Simulation summary

- amorphous SiO2 with a surface OH density of 4.1 nm⁻², reaction O-H* + O-PO(OMe)2* → (O)2PO(OMe)* + MeOH (later ligand exchange; following O-H* + PO(OMe)3 → O-PO(OMe)2* + MeOH; the grafted P is bonded to one O of the surface), simulation box cross-sectional area: 1.45 nm2: HSE06-D3(BJ)//r2SCAN+rVV10 with a CCSD(T) cluster correction (remark: r2SCAN+rVV10 missed its lab check on barriers; one patch of a glass that a learned potential made) energy barrier 2.60 eV, Ea,rev (from adsorbed products) 2.13 eV
- interstitial F at the coincidence interface of Al3Sc(111) with Si-terminated 3C-SiC(111), 1 solute per 1.16 nm², 4:13 surface unit cell match, twist angle 13.9°, SiC strain 4.1% and 4.1%: PBEsol (remark: the same calculation in r2SCAN missed its lab check; an idealized interface, with no sites tried inside the SiC; the conductor would break within itself first) ΔW_sep per solute atom (Rice-Wang), solute on the Al3Sc fracture surface, negative for embrittlement -1.65 eV
- a-In-Zn-O (cation ratio In:Zn = 1:3), O atom (bonded to 3 In and 1 Zn at 1.97 to 2.36 Å), no defects, quench #7: LAK on r2SCAN geometries (remark: such values missed their lab check; a learned potential made the glass) nuclear quadrupole coupling constant C_Q of ¹⁷O 3.87 MHz
- β-Si3N4(0001) with 6.0 NH2 and 6.0 NH per nm², etch step (*N)2(*NH)Si(NH2) + HF(g) + HF(g) → (*N)(*NH)SiF(NH2) + *NH + HF(g) (HF breaking the Si-N back bond (to *N), with a second HF as the proton's relay), 1.50 nm² cell: RPBE//r2SCAN+rVV10 (remark: not checked against measurements) E_rxn, isolated reactants to isolated products 1.40 eV, ΔE (separated reactants → separated products, best site) 0.05 eV, reaction energy from the separated reactants to the adsorbed products, before desorption 1.31 eV
- a single Zn adatom at an A step (with a square microfacet) of Rh(111): transition-state theory on PBEsol (remark: the same calculation in r2SCAN+rVV10 missed its lab check on barriers) Γ_edge per path for hops along the step foot at 25 °C 39000 s⁻¹, Γ_edge per path for hops along the step foot at 100 °C 1.6e+06 s⁻¹, Γ_edge per path for hops along the step foot at 250 °C 1.1e+08 s⁻¹, Γ_edge per path for hops along the step foot at 400 °C 1.2e+09 s⁻¹
- the gas-phase abstraction Ta((CH3)3CN)(N(CH3)2)3 + CH3 → Ta((CH3)3CN)(CH3NCH2)(N(CH3)2)2 + CH4: ωB97X-D3(BJ) 298 K reaction entropy at 1 bar 11.2 J/(mol K), ZPE contribution to the enthalpy of reaction 2.6 kJ mol⁻¹
- hexagonal SiC [P63mc, no. 186], wurtzite phase, under uniaxial tensile stress in the [10-10] direction: PBEsol (remark: not checked against measurements) engineering strain at the peak of the tensile stress–strain curve 18.6 %
- hydroxylated m-HfO2(-111) with terminal and bridging OH coverages of 2.3 and 2.3 nm⁻², adsorbed product of the step O-H* + SiH2(NEt2)2 → O-SiH2(NEt2)* + HNEt2, at a coverage of 0.76/nm²: r2SCAN on r2SCAN+rVV10 geometries (remark: the product may have lower forms) adsorption-induced vacuum level shift ΔE_vac (relative to the surface without adsorbate) -0.34 eV
- clean Mo(110) surface, band of the symmetric Mo-Si stretch of SiH bonded to three Mo (one mode per cell) at the reacting site after the step SiH4 → SiH3* + H*, computational cell 1.1 nm² in area: PBEsol (remark: such values missed their lab check in r2SCAN+rVV10; the product may have lower forms) harmonic vibrational wavenumber ν̃ 368 cm⁻¹
- monoclinic BiSbTe3 [P2/m, no. 10], Ru interstitial, chemically ordered alloy: r2SCAN+rVV10 with HSE06 band edges (remark: an unsure finite-size correction; a lower state may be missing; spin-orbit coupling matters here, and is left out; less sure for a partly filled d or f shell; a charge may not be stable; this method missed its lab check) (2+/+) thermodynamic transition level above the valence band edge 0.32 eV, (2+/+) thermodynamic transition level below the conduction band edge 0.29 eV, (+/0) thermodynamic transition level above the valence band edge 0.41 eV, (+/0) thermodynamic transition level below the conduction band edge 0.19 eV, (0/2−) thermodynamic transition level above the valence band edge 0.43 eV, (0/2−) thermodynamic transition level below the conduction band edge 0.17 eV
- indium-doped, cation-deficient ZnO, hexagonal BN-like polymorph with planarity enforced, 8.33% dopant and 4.17% compensating vacancies on cation sites, zero external stress, random alloy modelled by one Zn42In4O48 SQS: r2SCAN+rVV10 average Bader charge per Zn atom 1.31 e, average Bader charge per In atom 1.88 e, average Bader charge per O atom -1.30 e
- gaseous Cr(C10H15N)(CO)3 (C10H15N has SMILES CC(c1ccccc1)N(C)C), from the solid, SG P212121, 4 formula units in the primitive cell: rev-vdW-DF2 total dipole moment μ_tot 6.19 D, minimum harmonic wave number 21 cm⁻¹, mean Cr–C bond distance 2.084 angstrom